Calculated properties

Cu2GeSe3 [Cm, No. 8], substitutional cobalt on the germanium site (Co_Ge), 1 in 5 by DFT (r2SCAN) -> density of states N(E) averaged over approximately EF ± 0.4 eV 0.279 states/eV per atom, electron spin polarization in an energy window around EF 15.89 %, total spin magnetic moment of the cell 2.036 μ_B, maximum atom-resolved spin moment 2.012 μ_B
CeMnSi [P4/nmm, No. 129], substitutional gallium on the silicon site (Ga_Si), 1 in 8 by TM (remark: doubtful: the cell isn't fully relaxed) -> density of states N(E) averaged over approximately EF ± 0.4 eV 1.805 states/eV per atom
Sc3ZrGe2C2 [P3m1, No. 156] by r2SCAN+SOC -> density of states N(E) averaged over approximately EF ± 0.4 eV 0.261 states/eV per atom
beta1-Ni3Si, substitutional chromium on the silicon site (Cr_Si), 1 in 8 by DFT (r2SCAN) -> density of states N(E) averaged over approximately EF ± 0.4 eV 0.705 states/eV per atom, electron spin polarization in an energy window around EF 4.58 %, total spin magnetic moment of the cell 3.679 μ_B, maximum atom-resolved spin moment 2.524 μ_B
BaMg4In8 [C2/m, No. 12], neutral native magnesium interstitial (Mg_i), 26-atom cell by MS1 (remark: doubtful) -> density of states N(E) averaged over approximately EF ± 0.4 eV 0.377 states/eV per atom
RhPdCu6 [P4/mmm, No. 123] by DFT (PBEsol) -> density of states N(E) averaged over approximately EF ± 0.4 eV 0.698 states/eV per atom
Ir8NbSn15 [F-43m, No. 216] by DFT (r2SCAN) -> density of states N(E) averaged over approximately EF ± 0.4 eV 0.375 states/eV per atom
Ba2Au3Sn4Bi [P-4m2, No. 115], neutral barium monovacancy (V_Ba), 30-atom cell by HISS -> density of states N(E) averaged over approximately EF ± 0.4 eV 0.322 states/eV per atom
MnAl [Pm-3m, No. 221] by hybrid DFT (HSE06) -> density of states N(E) averaged over approximately EF ± 0.4 eV 0.331 states/eV per atom, electron spin polarization in an energy window around EF -55.70 %, maximum atom-resolved spin moment 3.915 μ_B [experiment: MnAl (τ, P4/mmm): ordered moment = 1.94 μB (for Mn)]
W3Si4 [I4/mmm, No. 139] by SCAN -> density of states N(E) averaged over approximately EF ± 0.4 eV 0.196 states/eV per atom
Y3Pt2Ni [P21/m, No. 11], substitutional scandium on the yttrium site (Sc_Y) (next to 1 Ni and 6 Pt), 1 in 12 by DFT (r2SCAN) -> density of states N(E) averaged over approximately EF ± 0.4 eV 0.618 states/eV per atom
Ca3Au2Zn9 [C2/m, No. 12], neutral zinc monovacancy (V_Zn) (9-fold site), 28-atom cell by r2SCAN+SOC -> density of states N(E) averaged over approximately EF ± 0.4 eV 0.392 states/eV per atom
ScZr4Se8 [R-3m, No. 166], neutral antisite zirconium on the selenium sublattice (Zr_Se) (4-fold site), 26-atom cell by r2SCAN+D3(BJ) -> density of states N(E) averaged over approximately EF ± 0.4 eV 0.460 states/eV per atom
fluorite-type CoSi2, substitutional platinum on the silicon site (Pt_Si), 1 in 16 by BEEF-vdW -> density of states N(E) averaged over approximately EF ± 0.4 eV 0.397 states/eV per atom
La2PtSe [P63/mmc, No. 194], neutral antisite platinum on the selenium sublattice (Pt_Se), 32-atom cell by r2SCAN+SOC -> density of states N(E) averaged over approximately EF ± 0.4 eV 0.608 states/eV per atom
MnFe3Ni3 [R3m, No. 160], substitutional platinum on the nickel site (Pt_Ni) (site 1 of 3), 8.33% Pt by r2SCAN+rVV10 -> density of states N(E) averaged over approximately EF ± 0.4 eV 0.825 states/eV per atom, electron spin polarization in an energy window around EF -60.11 %, total spin magnetic moment of the cell 55.71 μ_B, maximum atom-resolved spin moment 3.371 μ_B
TiMo2Ge6 [C222, No. 21], neutral germanium monovacancy (V_Ge) (next to 5 Ge, 2 Mo and 3 Ti), 36-atom cell by HSEsol -> density of states N(E) averaged over approximately EF ± 0.4 eV 0.297 states/eV per atom
Ta2Mo3 [I4/mmm, No. 139], substitutional rhenium on the molybdenum site (Re_Mo) (14-fold site), 1 in 15 by TASK -> density of states N(E) averaged over approximately EF ± 0.4 eV 0.461 states/eV per atom
Mg3IrCu2 [P-3m1, No. 164], substitutional nickel on the copper site (Ni_Cu) (site 3 of 3), 1 in 12 by DFT (LDA) -> density of states N(E) averaged over approximately EF ± 0.4 eV 0.352 states/eV per atom
TaMoCo4 [C2/m, No. 12] by r2SCAN+rVV10 -> density of states N(E) averaged over approximately EF ± 0.4 eV 1.094 states/eV per atom, electron spin polarization in an energy window around EF -13.16 %, maximum atom-resolved spin moment 1.848 μ_B
Hf2V2S4TeSe3, 2D form by DFT (r2SCAN) -> density of states N(E) averaged over approximately EF ± 0.4 eV 0.370 states/eV per atom, electron spin polarization in an energy window around EF 75.75 %, maximum atom-resolved spin moment 1.443 μ_B, E_mix (reference: HfVS2Te2 and HfVS2Se2 sheets of the same type) -3.923 meV per atom
NbMoN2 [Pmma, No. 51], neutral native nitrogen interstitial (N_i), 32-atom cell by r2SCAN+SOC -> density of states N(E) averaged over approximately EF ± 0.4 eV 0.373 states/eV per atom
TiSe2 [C2/m, No. 12], substitutional indium on the titanium site (In_Ti), 1 in 12 by GFN1-xTB (tight binding) -> density of states N(E) averaged over approximately EF ± 0.4 eV 1.170 states/eV per atom
CuCr5Se8 [I-4m2], Zn substituting for Cr (4-fold site), 1 in 10 by DFT (PBEsol) -> density of states N(E) averaged over approximately EF ± 0.4 eV 0.284 states/eV per atom, electron spin polarization in an energy window around EF 85.53 %, total spin magnetic moment of the cell 26 μ_B, maximum atom-resolved spin moment 3.114 μ_B
VMoC [P3m1, No. 156], substitutional rhenium on the molybdenum site (Re_Mo), 11.1% Re by hybrid DFT (HSE06) -> density of states N(E) averaged over approximately EF ± 0.4 eV 0.385 states/eV per atom
SrMgAuAg [R3m, No. 160], substitutional hafnium on the strontium site (Hf_Sr), 1 in 13 by DFT (PBEsol) -> density of states N(E) averaged over approximately EF ± 0.4 eV 0.464 states/eV per atom
A15 Cr3Si, substitutional hafnium on the chromium site (Hf_Cr), 1 in 24 by DFT (r2SCAN) -> density of states N(E) averaged over approximately EF ± 0.4 eV 0.634 states/eV per atom
Sc6PtCu5 [Cmmm, No. 65] by DFT (PBEsol) -> density of states N(E) averaged over approximately EF ± 0.4 eV 0.751 states/eV per atom
Mo3B2 [P4/mbm, No. 127] by DFT (LDA) -> density of states N(E) averaged over approximately EF ± 0.4 eV 0.511 states/eV per atom
Ba2Au5As3 [P-4m2] by r2SCAN-L -> density of states N(E) averaged over approximately EF ± 0.4 eV 0.309 states/eV per atom
MgPd5Bi [P4/mmm], neutral Mg interstitial, 28-atom cell by DFT (r2SCAN) -> density of states N(E) averaged over approximately EF ± 0.4 eV 0.333 states/eV per atom
La3ScO [Pm-3m, No. 221], neutral hydrogen at an interstitial site (H_i), 35-atom cell by DFT (PBEsol) -> density of states N(E) averaged over approximately EF ± 0.4 eV 0.957 states/eV per atom